Computed values

## Sc7Au2Se2 (Imm2, no. 44)
r²SCAN results
ρλ product along the least favorable axis: 98.4 ×10⁻¹⁶ Ω m²
spin polarization of the current: 16 %

## Y3IrPt2Zn3 (P-62m)
r²SCAN results
ρλ product along the least favorable axis: 27.3 ×10⁻¹⁶ Ω m²

## Ta3NiB7 (Cmcm, no. 63)
r²SCAN results
ρλ product along the least favorable axis: 16.3 ×10⁻¹⁶ Ω m²

## Ni7SnSb2 (I4/mmm, no. 139)
r²SCAN results
ρλ product along the least favorable axis: 22.1 ×10⁻¹⁶ Ω m²

## Ti2NbGe (P4/mmm, no. 123)
r²SCAN results
ρλ product along the least favorable axis: 15.4 ×10⁻¹⁶ Ω m²

## Ba3Al2Ge2 (Immm, no. 71)
r²SCAN results
ρλ product along the least favorable axis: 452 ×10⁻¹⁶ Ω m²

## Hf4FeGa3 (Pmm2, no. 25)
r²SCAN results
ρλ product along the least favorable axis: 46.3 ×10⁻¹⁶ Ω m²

## Ti5ZnAl3 (P63/mcm)
r²SCAN results
ρλ product along the least favorable axis: 42.6 ×10⁻¹⁶ Ω m²

## Pd2Ag13 (P-1, no. 2)
r²SCAN results
ρλ product along the least favorable axis: 12.8 ×10⁻¹⁶ Ω m²

## CaNiAl (Pbcm, no. 57)
r²SCAN results
ρλ product along the least favorable axis: 41.8 ×10⁻¹⁶ Ω m²

## Sc5Ir2In4 (Pbam, no. 55)
r²SCAN results
ρλ product along the least favorable axis: 33.9 ×10⁻¹⁶ Ω m²

## SrIrGe (P-6m2, no. 187)
r²SCAN results
ρλ product along the least favorable axis: 39.1 ×10⁻¹⁶ Ω m²

## Sc3Pt4Zn4 (Immm, no. 71)
r²SCAN results
ρλ product along the least favorable axis: 24.1 ×10⁻¹⁶ Ω m²

## La6ScMg5 (Cmmm, no. 65)
r²SCAN results
ρλ product along the least favorable axis: 25.1 ×10⁻¹⁶ Ω m²

## Ca6Pd2Bi (Immm)
r²SCAN results
ρλ product along the least favorable axis: 55.2 ×10⁻¹⁶ Ω m²

## SbTe3 (P4/mmm, no. 123)
r2SCAN+rVV10 results
ρλ product along the least favorable axis: 8.11 ×10⁻¹⁶ Ω m²